{"compound": "thermal ALD of Ru on Ru(0001) using Ru(PF₃)₅ and HCOOH", "system": "doses: 10 Pa for 2 s then 100 Pa for 10 s, with 5 s purges", "method": "a mean-field microkinetic model on RPBE//rev-vdW-DF2 (worse than guessing on published processes)", "remark": "this model missed its lab check; no growth of Ru; that may be false, as this functional puts deposition too far uphill", "net Ru gain per ALD cycle at a substrate temperature of 100 °C [atoms/nm²]": 0.00, "net Ru gain per ALD cycle at a substrate temperature of 200 °C [atoms/nm²]": 0.00, "net Ru gain per ALD cycle at a substrate temperature of 300 °C [atoms/nm²]": 0.00, "net Ru gain per ALD cycle at a substrate temperature of 400 °C [atoms/nm²]": 0.00}